First-principles data

We ran LAK on r2SCAN geometries on an In atom (bonded to 5 O; 3.77 Å from the defect) at interstitial H (charge -1; as H on metal; nearest metals Zn at 1.6 Å, Zn at 1.7 Å, Ga at 3.7 Å, In at 3.8 Å and Zn at 3.9 Å) in amorphous InGaZnO4 of low density (4.75 g/cm³) (remark: such values missed their lab check, which had only other elements; a learned potential made the glass; usually not the lowest form at this charge; includes a lasting rearrangement of the glass; the sign means little, as η is near 1) and found that its ¹¹⁵In NMR quadrupolar coupling parameter C_Q is -256 MHz.